Calculated properties

| compound | symmetry | case | theory | remark | result |
|---|---|---|---|---|---|
| HfVO4 | Cmmm | Ta substituting for Hf, 1 in 4 | DFT-PBE | doubtful: it includes the strain energy of another functional's geometry | substitution energy 1.2 eV |
| Al7 Cu1 (1 1 0) surface | Pmmm, no. 47 | 6.8 Å film | MACE-MPA-0 (machine-learned potential) | - | surface energy 0.7 J/m² |
| S1 Se7 Sn4 | Pm, no. 6 | I on the Se site (site 4 of 7), 1 in 14 | r2SCAN+rVV10 | doubtful: it includes the strain energy of another functional's geometry | substitution energy 0.0 eV |
| CdMgZn2O4 | Amm2 | - | DFT-PBEsol | - | bulk modulus 114 GPa |